Calculated properties

aminated monoclinic HfO2(001), with 3.8 bridging NH2 and 3.8 bridging OH per nm², band of the O-H stretch of hydrogen-bonded OH bonded to two Hf (3 modes per cell) at the reacting site before the step N-H* + MoO2Cl2 → N-MoO2Cl* + HCl, 1.1 nm² cell; r2SCAN+rVV10 (remark: such values missed their lab check in r2SCAN+rVV10; rough for a hydrogen-bonded group); ν_anh (Morse estimate): 2750 1/cm
gaseous Nb(tBu)Cl4, name: (tert-butyl)tetrachloroniobium; G0W0@ωB97X-D3(BJ)//ωB97X-D3(BJ) (remark: not checked against measurements); IE of occupied level 19, numbered from the top with degenerate levels merged: 25.7 eV
α-quartz SiO2 in P3221, Al on Si's site next to F on O's site, in its lowest form at each charge; DD-r2SCAN (remark: the pair may not be bound; its two charges lie on unlike sites or axes; not checked against measurements); transition level ε(0/2−) measured from the VBM: 8.62 eV; dε(0/-2)/dP, referenced to the VBM: 9 meV/GPa; pressure coefficient of the depth of the (0/-2) charge transition level below the conduction band edge: 120 meV/GPa
In-Ga-Zn oxide (amorphous, 2:1:1 metal atomic ratio), O atom (bonded to 3 In and 1 Ga; 3.08 Å from the defect) at two interstitial H from a split H2 (charge 0; as one H on metal and a hydroxyl; the metals nearest to either H are In at 1.7 Å, Zn at 2.5 Å, Ga at 2.6 Å, In at 2.6 Å and Ga at 3.0 Å); DFT (r2SCAN) (remark: not checked against measurements; a learned potential made the glass; the structure isn't a minimum in HSE06; with the core hole its sign may differ); O 1s BE shift (initial state only) vs. mean O BE of the defect-free film: -0.20 eV; defect-induced initial-state shift in the O 1s binding energy of the same atom: 0.08 eV
gallium zinc oxide (amorphous, 1 Ga per 1 Zn), O atom (neighbours Ga at 1.83 Å (which has 4 O), Ga at 1.88 Å (4 O), Zn at 1.97 Å (5 O)), quenched structure 7, no defects, broadening of 1 eV, energy axis shifted so the ZnO peak matches experiment; LAK with a full core hole on r2SCAN geometries (remark: such values missed their lab check; a learned potential made the glass); photon energy at which the O K-edge absorption cross section first reaches 0.25 Mb: 532.54 eV; O K-edge XAS centroid (528–548 eV): 538.74 eV; oxygen K-edge absorption peak energy (1st of 3 peaks): 534.7 eV; energy position of oxygen K-edge XANES peak 2 of 3: 538.1 eV; position of the 3rd of 3 oxygen K-edge X-ray absorption peaks: 546.2 eV
In-Ga-Zn oxide (amorphous, 1:3:6 metal atomic ratio), 42 Zn atoms, defect-free quenched configuration #8; LAK on r2SCAN geometries (remark: such values missed their lab check; a learned potential made the glass); absolute zinc-67 quadrupolar coupling C_Q averaged over all zinc atoms: 24.0 MHz; mean absolute ⁶⁷Zn quadrupolar coupling constant C_Q over the 3 sites coordinated by 3 O atoms: 54.5 MHz; mean absolute ⁶⁷Zn quadrupolar coupling constant C_Q over the 36 sites coordinated by 4 O atoms: 21.7 MHz; mean absolute ⁶⁷Zn quadrupolar coupling constant C_Q over the 3 sites coordinated by 5 O atoms: 21.2 MHz
C-type Y2O3, Sn-for-Y substitution, charge 0, spin 1/2, on the Y site with 6 O at a mean 2.28 Å, about S6 symmetry, nucleus: O with 3 Y at 2.26 to 2.33 Å and 1 Sn at 2.27 Å, 2.27 Å from the atom with the most spin, mean of 6 alike; hybrid DFT (HSE06) (remark: this charge is never the stable one); ¹⁷O principal hyperfine coupling constant (smallest in magnitude): -62.7 MHz; principal component of A(¹⁷O) with the second-largest magnitude: -62.9 MHz; oxygen-17 hyperfine interaction tensor eigenvalue farthest from zero: -96.6 MHz; core contribution to the ¹⁷O Fermi contact term: 8.19 MHz
the reaction Ru(cymene)(chd)* → Ru(cyclo[CH2CHCHCHCHCH])(cymene)* + H* on Ru(0001) precovered with 5.0 O per nm², 1.59 nm² cell, chd: 1,3-cyclohexadiene, cymene: p-cymene; RPBE//rev-vdW-DF2; difference in gas-referenced transition-state energy between the covered and clean surfaces (covered − clean): 0.45 eV
outward H diffusion at Rh(100), adsorbed hydrogen at 10.4 atoms per nm² (6 per cell), only the most loosely bound atom below the surface, moving from its most favorable site between 2.15 and 4.3 Å deep to the most favorable one at most 2.15 Å deep; RPBE on rescaled rev-vdW-DF2 geometries (remark: not checked against measurements; the saddle leads to a state with another adatom moved); overall electronic energy barrier (w/o ZPVE): 0.42 eV
gaseous AsH2(SH), name: (sulfanyl)arsine; G0W0@ωB97X-D3(BJ)//ωB97X-D3(BJ); IE of occupied level 1, numbered from the top with degenerate levels merged: 9.8 eV; IE of occupied level 2, numbered from the top with degenerate levels merged: 10.1 eV; IE of occupied level 3, numbered from the top with degenerate levels merged: 12.5 eV; IE of occupied level 4, numbered from the top with degenerate levels merged: 13.5 eV; IE of occupied level 5, numbered from the top with degenerate levels merged: 14.1 eV; IE of occupied level 6, numbered from the top with degenerate levels merged: 19.9 eV
monoclinic ZrO2 in P21/c, C on O's site next to N on O's site, charge 0, spin 1/2, on the O site with 4 Zr at a mean 2.21 Å and the O site with 3 Zr at a mean 2.09 Å, about C1 symmetry, nucleus: Zr with 6 O at 2.08 to 2.21 Å and 1 C at 2.46 Å, 3.04 Å from the atom with the most spin; DD-PBE0 on HSE06 geometries (remark: this charge is never the stable one; the isotropic part is numerically unsure by about 3 MHz; the isotropic part lacks core polarization); ⁹¹Zr isotropic hyperfine coupling constant: -60.4 MHz
gas-phase reaction of IrH(CO)3 with SiH2Cl2 giving the oxidative-addition product IrH(SiH2Cl)Cl(CO)3; PW6B95-D3(BJ)//ωB97X-D3(BJ) (remark: the same calculation in ωB97M-V missed its lab check on activation energies); enthalpy of activation at 298 K (singlet pathway, from separated reactants): 56.5 kJ/mol
gas-phase ion-pair formation e⁻ + ScCl3(NHMe2) → ScCl3⁻ + HNMe2⁺ + e⁻; CCSD(T)//ωB97X-D3(BJ) (remark: not checked against measurements); 0 K thermochemical limit for the reaction: 8.50 eV
a shorted capacitor of monoclinic (P21/c) Hf0.5Zr0.5O2 (001) between N-ended TiN(111) electrodes, 8 cation planes thick, ordered alloy, clamped to the polar phase's lattice, twofold axis a along the polar phase's long axis, rock-salt TiN strained to fit the film, abrupt single-domain model; r2SCAN+rVV10 (remark: the same calculation in HSE06 missed its lab check; an electrode reconstructed); two-interface average electron barrier Φ_e: 1.90 eV; p-type SBH (average of both contacts): 2.44 eV
scandium adatom on a free-standing trigonal-prismatic (2H) MoTe2 monolayer; dielectric-dependent range-separated hybrid r2SCAN; stable defect charge q (E_F = midgap): 1 e; maximum stable charge state: 2 e; lowest stable charge state: -1 e
Mo substituting for Al at the (211) twin boundary in θ-CuAl2, 2.71 solute atoms per nm²; LAK + Landauer transport (remark: the same calculation in r2SCAN missed its lab check on pure metals' clean boundaries; may include another fault beside the boundary; may not be converged); change in specific resistance relative to the clean grain boundary: 0.356 fΩ m²; Sharvin-corrected specific resistance: 1.30 fΩ m²; mean electron reflection probability: 54.9 %; specific Landauer conductance (per unit area): 0.4208 ×10¹⁵ S/m²